[optB88-vdW] Sc6AlN7 (space group Immm) (remark: doubtful: it includes the strain energy of another functional's geometry): ΔH_f = -2.04 eV/atom
[PET-OMat-S (machine-learned potential)] Sn5SiC2 (space group Pm): ΔH_f = 0.61 eV/atom
[PBEsol] BaSr3Pt4In8 (space group Cm): ΔH_f = -0.68 eV/atom
[WC] AgSbSe (space group Pnma) (remark: doubtful: it includes the strain energy of another functional's geometry): ΔH_f = -0.03 eV/atom
[PBEsol] Ga3Al2N2P3 (space group Cm): ΔH_f = -0.49 eV/atom
[r2SCAN] ScNiAl2 (space group Cmcm): ΔH_f = -0.70 eV/atom
[PET-OMat-S (machine-learned potential)] LaPS (space group Pnma): ΔH_f = -1.67 eV/atom
[r²SCAN+D3(BJ)-ATM] Sc4GeO8 (space group C2/m): ΔH_f = -3.32 eV/atom
[rev-vdW-DF2] W2MoS4Te2 (space group Cm), sheet, 1 layer: ΔH_f = -0.60 eV/atom
[PBEsol] Ta3TiV4Si4 (space group I4mm): ΔH_f = -0.65 eV/atom
[SCAN+rVV10] Bi2S3O12 (space group C2/c) (remark: doubtful: it includes the strain energy of another functional's geometry): ΔH_f = -1.55 eV/atom [measured: Bi2S3O12 (phase not stated): formation enthalpy = -607.1 kcal/mol (298 K)]
[PBEsol] MgHgSi2As4 (space group Ama2): ΔH_f = -0.06 eV/atom
[r2SCAN] BaSrIn4O8 (space group Pm): ΔH_f = -2.20 eV/atom
[PBEsol] CoAgCu4 (space group P4mm): ΔH_f = 0.13 eV/atom
[optPBE-vdW] Mo4As3P (space group Pm): ΔH_f = -0.26 eV/atom
[MS2] In3GaAs2Sb2 (space group Amm2): ΔH_f = -0.13 eV/atom